Computed values

compound & symmetry & case & theory & remark & Si-29 contact hyperfine constant [MHz] & axial component b of the ²⁹Si hyperfine tensor (A∥ = a + 2b) [MHz] \\
\hline
diamond cubic Si & Fd-3m, no. 227 & Cr$_{i}$–B$_{Si}$ pair, charge 0, spin 5/2, about C3v symmetry, nucleus: Si with 1 B at 2.07 Å and 3 Si at 2.39 Å, 4.31 Å from the atom with the most spin & HSE06 & the isotropic part lacks core polarization & -4.46 & -0.09 \\
3C-SiC & F-43m & vacancy of C next to a vacancy of Si, 3C polytype, charge -1, spin 1/2, about Cs symmetry, nucleus: Si with 4 C at 1.83 to 1.91 Å, 1.83 Å from the atom with the most spin, mean of 2 alike & DD-PBE0 on HSE06 geometries & the isotropic part lacks core polarization & 27.1 & 0.84 \\